{"compound": "NiCo₄", "space_group": "I4/m", "method": "LDA", "mean density of states in a window of roughly ±0.4 eV centred on E_F [states/eV per atom]": 1.248, "spin polarization ratio near the Fermi energy [%]": -51.89, "largest on-site spin moment [Bohr magnetons]": 1.624}
{"compound": "Sn₇Ge₃PbSi", "space_group": "P3m1", "system": "under 1.5 GPa pressure", "method": "r²SCAN", "mean density of states in a window of roughly ±0.4 eV centred on E_F [states/eV per atom]": 0.066}
{"compound": "ScZrRuCu", "space_group": "Imm2", "method": "HSE", "mean density of states in a window of roughly ±0.4 eV centred on E_F [states/eV per atom]": 0.486}
{"compound": "WTiSe₃Te", "space_group": "P3m1", "method": "vdW-DF3-opt2", "mean density of states in a window of roughly ±0.4 eV centred on E_F [states/eV per atom]": 0.425}
{"compound": "NaCl-type CdSe", "method": "LDA", "mean density of states in a window of roughly ±0.4 eV centred on E_F [states/eV per atom]": 0.405}
{"compound": "Ba2Zn2SiPb", "space_group": "Amm2", "method": "r²SCAN+rVV10", "mean density of states in a window of roughly ±0.4 eV centred on E_F [states/eV per atom]": 0.338}
{"compound": "Sc₂TiMgN", "space_group": "P4/mmm", "method": "HSE", "mean density of states in a window of roughly ±0.4 eV centred on E_F [states/eV per atom]": 0.471, "highest phonon frequency at q = 0 for the cell used in the calculation [cm^-1]": 513.5}
{"compound": "Ta₂VAlN₂", "space_group": "P4/nmm", "method": "GGA-PBEsol", "mean density of states in a window of roughly ±0.4 eV centred on E_F [states/eV per atom]": 0.417, "Hill shear modulus [GPa]": 126.0, "aggregate Young's modulus Y (VRH) [GPa]": 319.3, "elastic modulus C11 [GPa]": 418.9, "elastic modulus C12 [GPa]": 236.5, "elastic modulus C13 [GPa]": 144.2}